DFT results

Nd2Ti3O8Cl2 (Pbcn) by r2SCAN shifted to the HSE06 gap => a-axis refractive index at 589 nm 2.12, refractive index n along [010] at λ = 589 nm 2.11, refractive index n in the crystallographic c direction at λ = 589 nm 2.14
tetragonal strontium rhodium tantalum oxide (Sr<sub>2</sub>RhTaO<sub>6</sub>) (I4/m) by r2SCAN shifted to the HSE06 gap => real part of the refractive index at 589 nm with the electric field perpendicular to c 2.28, refractive index n in the crystallographic c direction at λ = 589 nm 2.27
trigonal AgMnIO<sub>6</sub> (P312) by r2SCAN shifted to the HSE06 gap => real part of the refractive index at 589 nm with the electric field perpendicular to c 2.67, refractive index n in the crystallographic c direction at λ = 589 nm 2.51
PbFe2I8 (C2/m) by r2SCAN+U+rVV10 shifted to the HSE06 gap => refractive index n along [010] at λ = 589 nm 2.51, refractive index at 589 nm at 35° to the c axis 2.80, RI at 589 nm (vibration direction 40° from a) 3.10
rhombohedral lithium zirconium chloride (Li<sub>2</sub>ZrCl<sub>6</sub>) (R-3) by r2SCAN+rVV10 shifted to the HSE06 gap => real part of the refractive index at 589 nm with the electric field perpendicular to c 1.90, refractive index n in the crystallographic c direction at λ = 589 nm 1.87
triclinic AcHgH<sub>2</sub>F<sub>8</sub> (P-1) by r2SCAN shifted to the HSE06 gap => refractive index for 589 nm light polarised at an angle of 56° to the b-axis 1.77, refractive index at 589 nm at 28° to the c axis 2.00, RI at 589 nm (vibration direction 27° from a) 2.29
monoclinic Rb<sub>2</sub>CdP<sub>2</sub>O<sub>7</sub> (P2<sub>1</sub>/c) by r2SCAN shifted to the HSE06 gap => refractive index at 589 nm at 6° to the c axis 1.56, refractive index n along [010] at λ = 589 nm 1.56, refractive index n for 589 nm light polarised nearly normal to the b–c plane 1.57
CaMnSnBr6 (P-31c) by r2SCAN+U+rVV10 shifted to the HSE06 gap => real part of the refractive index at 589 nm with the electric field perpendicular to c 2.18, refractive index n in the crystallographic c direction at λ = 589 nm 2.16
orthorhombic UO<sub>2</sub>Cl (Cmcm) by r2SCAN+rVV10 shifted to the HSE06 gap => a-axis refractive index at 589 nm 2.07, refractive index n along [010] at λ = 589 nm 2.02, refractive index n in the crystallographic c direction at λ = 589 nm 2.18
orthorhombic MgSeO<sub>3</sub> (Pnma) by r2SCAN shifted to the HSE06 gap => a-axis refractive index at 589 nm 1.64, refractive index n along [010] at λ = 589 nm 1.84, refractive index n in the crystallographic c direction at λ = 589 nm 1.83
orthorhombic Ca<sub>3</sub>BrCl<sub>5</sub> (Cmmm) by r2SCAN+rVV10 shifted to the HSE06 gap => a-axis refractive index at 589 nm 1.68, refractive index n along [010] at λ = 589 nm 1.69, refractive index n in the crystallographic c direction at λ = 589 nm 1.71
monoclinic Bi(HSeO<sub>3</sub>)(SeO<sub>3</sub>) (Cc) by r2SCAN shifted to the HSE06 gap+SOC => refractive index at 589 nm at 8° to the c axis 2.00, refractive index n along [010] at λ = 589 nm 2.00, refractive index n for 589 nm light polarised nearly normal to the b–c plane 2.14
triclinic CaV<sub>4</sub>O<sub>4</sub>(PO<sub>4</sub>)<sub>4</sub> (P-1) by r2SCAN+U shifted to the HSE06 gap => refractive index for 589 nm light polarised at an angle of 50° to the b-axis 2.14, RI at 589 nm (vibration direction 15° from a) 2.27, refractive index at 589 nm at 37° to the c axis 2.46
trigonal Cs<sub>3</sub>AcSb<sub>2</sub>O<sub>6</sub> (P-3m1) by r2SCAN+rVV10 shifted to the HSE06 gap => real part of the refractive index at 589 nm with the electric field perpendicular to c 1.96, refractive index n in the crystallographic c direction at λ = 589 nm 1.88
orthorhombic aluminum niobium oxide (AlNbO<sub>4</sub>) (Pnc2) by r2SCAN shifted to the HSE06 gap => a-axis refractive index at 589 nm 2.23, refractive index n along [010] at λ = 589 nm 2.25, refractive index n in the crystallographic c direction at λ = 589 nm 2.07
tetragonal KPaO<sub>2</sub>Se (P4mm) by r2SCAN shifted to the HSE06 gap => real part of the refractive index at 589 nm with the electric field perpendicular to c 2.11, refractive index n in the crystallographic c direction at λ = 589 nm 2.57
TlO(OH) (Pmn21) by r2SCAN shifted to the HSE06 gap => a-axis refractive index at 589 nm 2.44, refractive index n along [010] at λ = 589 nm 2.47, refractive index n in the crystallographic c direction at λ = 589 nm 2.37
trigonal barium plutonium rhenium nitride (Ba<sub>3</sub>PuRe<sub>2</sub>N<sub>8</sub>) (P-3m1) by r2SCAN shifted to the HSE06 gap => real part of the refractive index at 589 nm with the electric field perpendicular to c 2.92, refractive index n in the crystallographic c direction at λ = 589 nm 2.97
orthorhombic strontium protactinium sulfide (Sr<sub>2</sub>PaS<sub>4</sub>) (Pbam) by r2SCAN+rVV10 shifted to the HSE06 gap => a-axis refractive index at 589 nm 2.27, refractive index n along [010] at λ = 589 nm 2.31, refractive index n in the crystallographic c direction at λ = 589 nm 2.30
Li2FeGaO4 (P2/m) by r2SCAN+U shifted to the HSE06 gap => index of refraction at 589 nm for light polarized perpendicular to the ab-plane 1.92, a-axis refractive index at 589 nm 2.05, refractive index n along [010] at λ = 589 nm 2.06
monoclinic KCu<sub>3</sub>P<sub>3</sub>O<sub>8</sub>F<sub>6</sub> (C2/c) by r2SCAN shifted to the HSE06 gap => index of refraction at 589 nm for light polarized perpendicular to the ab-plane 1.54, refractive index n along [010] at λ = 589 nm 1.55, a-axis refractive index at 589 nm 1.56
rhombohedral RaGa<sub>2</sub>Sb<sub>2</sub>O<sub>7</sub> (R32) by r2SCAN shifted to the HSE06 gap => real part of the refractive index at 589 nm with the electric field perpendicular to c 1.90, refractive index n in the crystallographic c direction at λ = 589 nm 1.82
monoclinic thallium strontium bromide (Tl<sub>2</sub>Sr<sub>3</sub>Br<sub>8</sub>) (C2/m) by r2SCAN+rVV10 shifted to the HSE06 gap => index of refraction at 589 nm for light polarized perpendicular to the ab-plane 1.82, refractive index n along [010] at λ = 589 nm 1.82, a-axis refractive index at 589 nm 1.84
AlSiSe (R-3m) by r2SCAN+rVV10 shifted to the HSE06 gap => real part of the refractive index at 589 nm with the electric field perpendicular to c 3.00, refractive index n in the crystallographic c direction at λ = 589 nm 2.93